Simulation summary

[DFT (r2SCAN)] orthorhombic VNa5O4F2 (Amm2): calculated band gap = 4.34 eV
[hybrid DFT (HSE06)] NaRuF5 (C2/c): calculated band gap = 2.77 eV
[DFT (r2SCAN)] orthorhombic Zn3AuLa2 (Fmmm): calculated band gap = 0.00 eV
[hybrid DFT (HSE06)] C4H12F2Ga2N2O8P2 (P-1): calculated band gap = 6.84 eV
[hybrid DFT (HSE06)] tetragonal Bi2Eu2KRb (P4mm): calculated band gap = 1.19 eV
[hybrid DFT (HSE06)] triclinic C12H21BrO3 (P-1): calculated band gap = 5.92 eV
[r2SCAN+rVV10] rhombohedral PbTl3Na3Cl8 (R-3m): calculated band gap = 3.22 eV
[hybrid DFT (HSE06)] tetragonal OsNaCl6 (P42/m): calculated band gap = 2.27 eV
[DFT (r2SCAN)] monoclinic Sn4GaIn7 (C2/m): calculated band gap = 0.00 eV
[hybrid DFT (HSE06)] VSeCl (C2/m): calculated band gap = 1.64 eV
[hybrid DFT (HSE06)] triclinic Ti6Bi7LaO24 (P1): calculated band gap = 3.81 eV
[hybrid DFT (HSE06)] RbPbScCl6 (P-31c): calculated band gap = 5.03 eV
[hybrid DFT (HSE06)] trigonal Pa2RaS6 (P-31m): calculated band gap = 2.88 eV
[DFT (r2SCAN)] orthorhombic GaZnNa2F8 (Cmmm): calculated band gap = 0.47 eV
[hybrid DFT (HSE06)] triclinic MnCu2AsO6 (P1): calculated band gap = 0.97 eV
[DFT (r2SCAN)] orthorhombic NbHfB3 (Cmcm): calculated band gap = 0.00 eV
[hybrid DFT (HSE06)] tetragonal TaNiSr2O6 (I4/m): calculated band gap = 1.46 eV
[hybrid DFT (HSE06)] trigonal CoCeKF6 (P-31c): calculated band gap = 4.14 eV
[r2SCAN+U] orthorhombic MnFeO4B (Pnma): calculated band gap = 0.77 eV
[hybrid DFT (HSE06)] monoclinic KNd(SO4)2·H2O (P21/c) (remark: 4f levels left out): calculated band gap = 7.53 eV
[hybrid DFT (HSE06)] rhombohedral NiSb3P6O24 (R3): calculated band gap = 2.48 eV
[hybrid DFT (HSE06)] orthorhombic PbSr2S3 (Immm): calculated band gap = 2.87 eV
[DFT (r2SCAN)] orthorhombic SnIrNi14 (Amm2): calculated band gap = 0.00 eV
[hybrid DFT (HSE06)] hexagonal TmFrO2 (P63/mmc) (remark: 4f levels left out): calculated band gap = 3.89 eV